DFT results

[transition-state theory on HSE06-D3(BJ)//r2SCAN+rVV10] H-covered Si(110) surface, apart from the reacting sites, reaction SiH2Cl2(g) → SiHCl2* + H* (dissociative adsorption) at two bonded surface atoms (bare Ge and bare Ge), surface supercell of 1.25 nm² (remark: r2SCAN+rVV10 missed its lab check on barriers): log10 of the rate constant of crossing the barrier in s⁻¹ (from the adsorbed state, 800 °C) = 8.4, log10 of the rate constant of crossing the barrier in s⁻¹ (from the adsorbed state, 1000 °C) = 8.9
[transition-state theory on rev-vdW-DF2//r2SCAN+rVV10] otherwise hydrogen-covered silicon (001)-(2×1) surface, reaction Si4H10(g) → Si2H5* + Si2H5* (dissociative adsorption) at the two atoms of one dimer (bare Si and bare Si), surface supercell of 2.36 nm² (remark: r2SCAN+rVV10 missed its lab check on barriers; a lower path may exist): log10 of the rate constant of crossing the barrier in s⁻¹ (from the adsorbed state, 800 °C) = 9.5, log10 of the rate constant of crossing the barrier in s⁻¹ (from the adsorbed state, 1000 °C) = 10.2
[transition-state theory on r2SCAN+rVV10] amorphous SiO2 with a surface OH concentration of 4.1 per nm², reaction O-H* + O-Si(OEt)3* → (O)2Si(OEt)2* + EtOH (later ligand exchange; following O-H* + Si(OEt)4 → O-Si(OEt)3* + EtOH; the grafted Si is bonded to one O of the surface), surface supercell of 1.45 nm² (remark: this method missed its lab check on barriers; one patch of a glass that a learned potential made): log10 of the rate constant of crossing the barrier in s⁻¹ (100 °C) = -2.4, log10 of the rate constant of crossing the barrier in s⁻¹ (200 °C) = 0.6, log10 of the rate constant of crossing the barrier in s⁻¹ (300 °C) = 2.5, log10 of the rate constant of crossing the barrier in s⁻¹ (400 °C) = 3.8